monoclinic HfO2(-111) hydroxylated to 2.3 bridged and 2.3 terminal OH groups/nm², surface Hf atom (bonded to 6 O and H; 1.6 Å below the adsorbate-free surface's top heavy atom; one of 2 alike) beside intact adsorbed SiH3(NiPr2), at a coverage of 0.76/nm² / r2SCAN+rVV10 / smallest bond length d(Hf–O): 2.00 Å / longest Hf–O bond length: 2.29 Å / interatomic distance between bonded Hf and H atoms: 2.06 Å
gaseous dmae, name: 2-dimethylaminoethoxyl radical / B2GP-PLYP-D3(BJ)//ωB97X-D3(BJ) (remark: not checked against measurements) / ionisation energy (vertical): 8.21 eV / IP_ad (cation rearranges during geometry optimization): 4.72 eV / vertical electron affinity: 1.59 eV / anion VDE: 2.04 eV
amorphous InGaZnO4 of low density (5.53 g/cm³), O atom (of a hydroxyl; neighbours Zn at 2.12 Å (which has 4 O), In at 2.17 Å (5 O), In at 2.21 Å (6 O); H at 0.986 Å; 0.99 Å from the defect) at interstitial H (charge +1; as a hydroxyl; nearest metals In at 2.5 Å, Zn at 2.6 Å, In at 2.6 Å, Zn at 2.7 Å and Ga at 2.9 Å) / r2SCAN with a full core hole (remark: such values missed their lab check; a learned potential made the glass; includes a lasting rearrangement of the glass) / O K-edge NEXAFS onset shift referenced to the same atom without the defect: 1.61 eV / shift in the center of gravity of the O K-edge absorption relative to the same atom without the defect: 1.03 eV
the reactant complex of the gas-phase reaction MoOF4 + Si(OH)2(OSiH3)2 → MoO(OSi(OH)(OSiH3)2)F3 + HF, singlet; second reactant: a molecular model of a geminal silanol; surface modeled: silica / r2SCAN-D4//ωB97X-D3(BJ) (remark: not checked against measurements) / H(298 K) − ΣH(free reactants, 298 K): -73.2 kJ mol⁻¹
Al4Ca in I4/mmm, no. 139, Al_Ca-V_Ca pair / RPBE + transition-state theory with r2SCAN vibrations (remark: the same calculation in r2SCAN missed its lab check on diffusion in compounds; a lower path may exist) / log10 of the defect diffusivity in the basal plane in cm²/s at 300 °C: -17.1
SF6 adsorbed on hydroxylated monoclinic ZrO2(-111), with 4.5 bridging OH per nm², coverage 0.75 per nm², intact / RPBE-D3//r2SCAN+rVV10 (remark: not checked against measurements) / ΔE_ads (negative means binding): -0.24 eV
SiH2Br2 adsorbed on C49 TiSi2(021) with Si termination (a < c < b setting) / optB88-vdW//rev-vdW-DF2 (remark: the same calculation in rev-vdW-DF2 missed its lab check; some starts fell apart, so it may be short-lived) / binding energy to the surface (negative if bound): -0.48 eV / formation energy w.r.t. HBr(g) + SiH4(g) + H2(g): -2.05 eV
the reaction Al(C2H5)Cl* → Al(C2H5)* + Cl* on Al/Ni-terminated NiAl(110) / optB88-vdW//rev-vdW-DF2 (remark: the same calculation in rev-vdW-DF2 missed its lab check; no saddle was found on the path; the top lies below the separated reactants or products) / activation energy along the proposed path, from the adsorbed reactant: 0.48 eV
gas-phase reaction CH3CH2OH → C2H4 + H2O / ωB97M(2)//PBE0-D3(BJ) (remark: not checked against measurements) / molar enthalpy of reaction at 298 K: 52.5 kJ mol⁻¹
the gas-phase dissociation CoH2F → CoHF + H / PBE0-D3(BJ)//ωB97X-D3(BJ) (remark: not checked against measurements; a ground state's spin is unsure; a species has a lower, rearranged form) / bond dissociation energy (BDE) at 0 K: 0.42 eV
H-covered Si(110), reaction BH3(g) + H* → BH2* + H2(g) (exchange with a surface group; the two bonds swap partners) at a surface Si atom, lateral cell area of 1.25 nm² / r2SCAN+rVV10 (remark: not checked against measurements; a higher saddle may lie on the way; no saddle was found) / activation energy with respect to the adsorbed reactant: 0.87 eV
CoSi in P2_13, no. 198, suspended (100)-oriented film, 0.66 nm in thickness,, 12 atomic planes, top and bottom Co/Si-terminated and truncated 0.87 Å above the next Co/Si plane, ordered F adatoms on the top face at a coverage of 5.2 nm⁻², 300 K, in-plane transport along the better-conducting <100> axis / PBEsol on rescaled r2SCAN geometries (remark: not checked against measurements; functionals differ widely on its moments) / width-normalized ballistic conductance: 2.50 G₀/nm / area-specific ballistic conductance G_bal/A: 0.294 ×10¹⁵ S/m² / ballistic conductance per unit area relative to bulk: 3.89 / σ/σ_bulk in the constant relaxation time approximation with τ = τ_bulk: 3.75 / majority-spin ballistic conductance fraction G_maj/(G_maj + G_min): 77 % / ballistic conductance relative to the clean film along the same crystal direction: 0.731